r2SCAN+rVV10 predicts that AuTlI$_{4}$ (space group C2/m) has a formation energy per atom of -0.54 eV atom⁻¹.

MACE-MPA-0+D3(BJ) (machine-learned potential) gives KGaC2O6 (space group R-3) a formation energy per atom of -1.84 eV atom⁻¹.

PBEsol predicts that Mn$_{2}$B$_{3}$ (space group Cmcm) (FM state) has a formation energy per atom of -0.42 eV atom⁻¹.

r2SCAN gives Fe$_{9}$Al$_{2}$Si (space group P-3m1) a formation energy per atom of -0.19 eV atom⁻¹.

r2SCAN predicts that PdAg$_{2}$Sn$_{4}$ (space group R-3m) has a formation energy per atom of -0.06 eV atom⁻¹.

vdW-DF3-opt2 predicts that Zr$_{8}$In$_{4}$Al$_{3}$Ga (space group I4/mmm) (remark: doubtful: it includes the strain energy of another functional's geometry) has a formation energy per atom of -0.43 eV atom⁻¹.

PBEsol gives BaSrCrNbO$_{6}$ (space group F-43m) (FM state) a formation energy per atom of -2.86 eV atom⁻¹.

r2SCAN gives KNiSbBr$_{2}$Cl$_{4}$ (space group C2) a formation energy per atom of -1.22 eV atom⁻¹.

PET-MAD-S 1.6 (machine-learned potential) gives GeAl$_{2}$S$_{4}$ (space group C2/m) a formation energy per atom of -0.92 eV atom⁻¹.

rev-vdW-DF2 predicts that Bi3SbTe6 (space group R3m) has a formation energy per atom of -0.20 eV atom⁻¹.

RPA@r2SCAN gives Mg4PtPdGe2 (space group P-6m2) a formation energy per atom of -0.51 eV atom⁻¹.

HSE06+D3(BJ) gives YCu$_{2}$Bi$_{2}$Te$_{2}$O$_{4}$ (space group I4/mmm) (remark: doubtful: it includes the strain energy of another functional's geometry) a formation energy per atom of -1.47 eV atom⁻¹.